| Formula | Case | Functional | Remark | Result |
|---|---|---|---|---|
| methylated amorphous SiO2 as a model for SiOCH, with 2.8 Si–CH3 nm⁻² and 1.4 OH nm⁻² | butyltrihydroxysilane adsorbed, in-plane cell area 1.45 nm² | transition-state theory on HSE06-D3(BJ)//r2SCAN+rVV10 | not checked against measurements; one patch of a glass that a learned potential made; the slab may have a lower form | Arrhenius activation energy of molecular desorption (250 °C) 1.12 eV; log10 of the rate constant of molecular desorption in s⁻¹ (150 °C) 6.4; log10 of the rate constant of molecular desorption in s⁻¹ (250 °C) 9.0; log10 of the rate constant of molecular desorption in s⁻¹ (350 °C) 10.7; log10 of the rate constant of molecular desorption in s⁻¹ (450 °C) 11.9 |
| amorphous Al2O3 with 7.2 OH per 100 Å² of surface | MoCl5 adsorbed on a full inhibitor layer of 1-octanethiol (bound by OctSH + OH* → C8H17S* + H2O; 4.5 per nm²), less one molecule per cell,, in-plane cell area 1.11 nm² | transition-state theory on r2SCAN+rVV10 | not checked against measurements; one patch of a glass that a learned potential made; the slab has a lower form; with estimated vibrations | Arrhenius activation energy of molecular desorption (400 °C) 1.29 eV; log10 of the prefactor of molecular desorption in s⁻¹ (400 °C) 19.4; log10 of the rate constant of molecular desorption in s⁻¹ (250 °C) 7.0; log10 of the rate constant of molecular desorption in s⁻¹ (400 °C) 9.7; log10 of the rate constant of molecular desorption in s⁻¹ (550 °C) 11.5 |
| amorphous HfO2 with 6.7 OH per 100 Å² of surface | tetrakis(tert-butoxo)hafnium adsorbed on a full inhibitor layer of aniline (bound by aniline + OH* → C6H6N* + H2O; 4.2 per nm²), less one molecule per cell,, in-plane cell area 1.19 nm² | transition-state theory on optB88-vdW//r2SCAN+rVV10 | not checked against measurements; crowded by its periodic images; one patch of a glass that a learned potential made; with estimated vibrations | Arrhenius activation energy of molecular desorption (250 °C) 1.40 eV; log10 of the rate constant of molecular desorption in s⁻¹ (150 °C) 4.1; log10 of the rate constant of molecular desorption in s⁻¹ (250 °C) 7.3; log10 of the rate constant of molecular desorption in s⁻¹ (350 °C) 9.5 |
| bare Ru(0001) slab | bis(ethylcyclopentadienyl)ruthenium adsorbed on a full inhibitor layer of pyridine (bound by pyridine → pyridine*; 2.5 per nm²), less one molecule per cell,, in-plane cell area 1.57 nm² | transition-state theory on r2SCAN+rVV10 | not checked against measurements; with estimated vibrations | Arrhenius activation energy of molecular desorption (250 °C) 1.15 eV; log10 of the prefactor of molecular desorption in s⁻¹ (250 °C) 18.2; log10 of the rate constant of molecular desorption in s⁻¹ (150 °C) 4.5; log10 of the rate constant of molecular desorption in s⁻¹ (250 °C) 7.1; log10 of the rate constant of molecular desorption in s⁻¹ (350 °C) 8.9 |
| bare Cu(111) slab | chlorotrimethylsilane adsorbed, in-plane cell area 0.88 nm² | transition-state theory on rev-vdW-DF2//r2SCAN+rVV10 | this method missed its lab check on desorption | Arrhenius activation energy of molecular desorption (250 °C) 0.33 eV; log10 of the rate constant of molecular desorption in s⁻¹ (150 °C) 11.6; log10 of the rate constant of molecular desorption in s⁻¹ (250 °C) 12.4; log10 of the rate constant of molecular desorption in s⁻¹ (350 °C) 12.9 |
| TiN (100), bare | MoCl5 adsorbed on a full inhibitor layer of butylamine (bound by BuNH2 → C4H10N* + ½ H2; 5.6 per nm²), in-plane cell area 1.78 nm² | transition-state theory on rev-vdW-DF2//r2SCAN+rVV10 | not checked against measurements; the adsorbed precursor is ionized, so this holds only at about one per cell; with estimated vibrations | Arrhenius activation energy of molecular desorption (400 °C) 1.08 eV; log10 of the rate constant of molecular desorption in s⁻¹ (250 °C) 6.4; log10 of the rate constant of molecular desorption in s⁻¹ (400 °C) 8.8; log10 of the rate constant of molecular desorption in s⁻¹ (550 °C) 10.2 |
| a-Si3N4 with 4.3 NH2/nm² and 4.3 NH/nm² | HfCl4 adsorbed on a full inhibitor layer of butanoic acid (bound by nPrCOOH + NH2* → C4H7O2* + NH3; 4.3 per nm²), less one molecule per cell,, in-plane cell area 1.16 nm² | transition-state theory on ωB97M-V//r2SCAN+rVV10 | not checked against measurements; one patch of a glass that a learned potential made; the slab has a lower form; with estimated vibrations | Arrhenius activation energy of molecular desorption (250 °C) 1.69 eV; log10 of the rate constant of molecular desorption in s⁻¹ (150 °C) -2.4; log10 of the rate constant of molecular desorption in s⁻¹ (250 °C) 1.5; log10 of the rate constant of molecular desorption in s⁻¹ (350 °C) 4.1 |
| RuO2 (110), bare | aniline adsorbed, in-plane cell area 1.18 nm² | transition-state theory on optB88-vdW//r2SCAN+rVV10 | not checked against measurements; its electronic state is in doubt; r2SCAN+rVV10's magnetism here may be an artefact | Arrhenius activation energy of molecular desorption (250 °C) 2.35 eV; log10 of the rate constant of molecular desorption in s⁻¹ (150 °C) -9.4; log10 of the rate constant of molecular desorption in s⁻¹ (250 °C) -4.0; log10 of the rate constant of molecular desorption in s⁻¹ (350 °C) -0.4; log10 of the rate constant of molecular desorption in s⁻¹ (450 °C) 2.2 |
| amorphous WO3 with 4.1 OH per nm² (a model of tungsten's native oxide) | Mo(CO)6 adsorbed, 1.46 nm² cell | transition-state theory on optB88-vdW//r2SCAN+rVV10 | not checked against measurements; one patch of a glass that a learned potential made | Arrhenius activation energy of molecular desorption (250 °C) 0.60 eV; log10 of the rate constant of molecular desorption in s⁻¹ (150 °C) 9.5; log10 of the rate constant of molecular desorption in s⁻¹ (250 °C) 10.9; log10 of the rate constant of molecular desorption in s⁻¹ (350 °C) 11.8; log10 of the rate constant of molecular desorption in s⁻¹ (450 °C) 12.5 |
| bare Mo(110) slab | bis(2,4-dimethylpentadienyl)ruthenium adsorbed, in-plane cell area 1.12 nm² | transition-state theory on optB88-vdW//r2SCAN+rVV10 | not checked against measurements; the adsorbed molecule has a nearly broken bond | Arrhenius activation energy of molecular desorption (250 °C) 4.11 eV; log10 of the rate constant of molecular desorption in s⁻¹ (150 °C) -28.6; log10 of the rate constant of molecular desorption in s⁻¹ (250 °C) -19.2; log10 of the rate constant of molecular desorption in s⁻¹ (350 °C) -12.8; log10 of the rate constant of molecular desorption in s⁻¹ (450 °C) -8.3 |
| bare W(110) | bis(ethylbenzene)molybdenum adsorbed on a full inhibitor layer of bis(dimethylamino)dimethylsilane (bound by SiMe2(NMe2)2 → SiC4H12N* + C2H6N*; 1.3 per nm²), 1.48 nm² cell | transition-state theory on r2SCAN+rVV10 | not checked against measurements; a structure isn't fully relaxed; with estimated vibrations | Arrhenius activation energy of molecular desorption (250 °C) 0.70 eV; log10 of the prefactor of molecular desorption in s⁻¹ (250 °C) 18.4; log10 of the rate constant of molecular desorption in s⁻¹ (150 °C) 10.0; log10 of the rate constant of molecular desorption in s⁻¹ (250 °C) 11.7; log10 of the rate constant of molecular desorption in s⁻¹ (350 °C) 12.7 |
| hydroxylated monoclinic ZrO2(-111), with 4.5 bridging OH per nm² | tricarbonyl(trimethylenemethane)ruthenium adsorbed on a full inhibitor layer of aniline (bound by aniline + OH* → C6H6N* + H2O; 2.3 per nm²), 1.33 nm² cell | transition-state theory on rev-vdW-DF2//r2SCAN+rVV10 | not checked against measurements; with estimated vibrations | Arrhenius activation energy of molecular desorption (250 °C) 0.68 eV; log10 of the rate constant of molecular desorption in s⁻¹ (150 °C) 9.3; log10 of the rate constant of molecular desorption in s⁻¹ (250 °C) 10.8; log10 of the rate constant of molecular desorption in s⁻¹ (350 °C) 11.9 |
| wurtzite-type CoO(0001) surface with a bridging OH coverage of 5.7 nm⁻² (model of the native oxide of Co) | pyridine adsorbed, in-plane cell area 1.40 nm² | transition-state theory on optB88-vdW//r2SCAN+rVV10 | not checked against measurements; includes a rearrangement of the surface; this method nearly closes the oxide's gap | Arrhenius activation energy of molecular desorption (250 °C) 1.09 eV; log10 of the rate constant of molecular desorption in s⁻¹ (150 °C) 3.8; log10 of the rate constant of molecular desorption in s⁻¹ (250 °C) 6.3; log10 of the rate constant of molecular desorption in s⁻¹ (350 °C) 8.0; log10 of the rate constant of molecular desorption in s⁻¹ (450 °C) 9.2 |
| Cu2O(100) with 5.6 bridging OH per nm² (a model of copper's native oxide) | HfCl4 adsorbed on a full inhibitor layer of (dimethylamino)trimethylsilane (bound by SiMe3(NMe2) + H* → SiC3H9* + C2H7N; 2.8 per nm²), less one molecule per cell,, 1.43 nm² cell | transition-state theory on r2SCAN+rVV10 | not checked against measurements; with estimated vibrations | Arrhenius activation energy of molecular desorption (250 °C) 1.73 eV; log10 of the prefactor of molecular desorption in s⁻¹ (250 °C) 18.0; log10 of the rate constant of molecular desorption in s⁻¹ (150 °C) -2.6; log10 of the rate constant of molecular desorption in s⁻¹ (250 °C) 1.4; log10 of the rate constant of molecular desorption in s⁻¹ (350 °C) 4.0 |